Simulation summary

| Crystal | Symmetry | Method | Result |
|---|---|---|---|
| BaCuIn3 | I4mm | r²SCAN | magnitude of the Cu quadrupole coupling constant 3.48 MHz; highest nuclear quadrupole resonance frequency of copper 1.74 MHz |
| orthorhombic B10 Co1 Th2 | Pbam | r²SCAN | magnitude of the Co quadrupole coupling constant 41.3 MHz; highest nuclear quadrupole resonance frequency of cobalt 8.36 MHz |
| orthorhombic Fe1 Nb1 V1 | Imma | r²SCAN | magnitude of the V quadrupole coupling constant 1.30 MHz; highest nuclear quadrupole resonance frequency of vanadium 0.278 MHz; V$_{zz}$(Fe) 0.69 ×10²¹ V/m²; quadrupole asymmetry parameter for iron 0.19 |
| orthorhombic Ga2 Hf1 Mo1 | Pnma | r²SCAN | magnitude of the Mo quadrupole coupling constant 3.38 MHz; highest nuclear quadrupole resonance frequency of molybdenum 0.953 MHz |
| cubic Cl12 Cs4 In1 Mn3 | Im$\bar{3}$m | r2SCAN+U+rVV10 | magnitude of the Mn quadrupole coupling constant 15.7 MHz; highest nuclear quadrupole resonance frequency of manganese 4.72 MHz; V$_{zz}$(In) 0.00 ×10²¹ V/m² |
| orthorhombic Ga1 S5 Sc1 Sr2 | Cmc2$_1$ | r²SCAN | magnitude of the Ga quadrupole coupling constant 20.3 MHz; highest nuclear quadrupole resonance frequency of gallium 10.9 MHz |
| tetragonal B2 Cr2 Mn1 | P4/mbm | r²SCAN | magnitude of the Mn quadrupole coupling constant 8.52 MHz; highest nuclear quadrupole resonance frequency of manganese 2.36 MHz; V$_{zz}$(B) -0.07 ×10²¹ V/m²; quadrupole asymmetry parameter for boron 0.06; magnitude of the B quadrupole coupling constant 0.071 MHz; highest nuclear quadrupole resonance frequency of boron 0.035 MHz |
| tetragonal Ga1 Ru5 Sc2 Si2 | P4/mbm | r²SCAN | magnitude of the Ga quadrupole coupling constant 15.0 MHz; highest nuclear quadrupole resonance frequency of gallium 7.52 MHz; V$_{zz}$(Si) 0.65 ×10²¹ V/m²; quadrupole asymmetry parameter for silicon 0.87 |